Calculated properties

hybrid DFT (HSE06) predicts that In5Al2P4As3 (space group R3m) (+2.4% biaxial strain in the (0001) plane) (remark: without LO-TO splitting) has a highest Γ-point phonon frequency of 435 cm^-1.
CHGNet 0.3.0 (machine-learned potential) predicts that A15 Cr3Ge (-1.5% biaxial strain parallel to (111)) (remark: without LO-TO splitting) has a highest Γ-point phonon frequency of 201 cm^-1.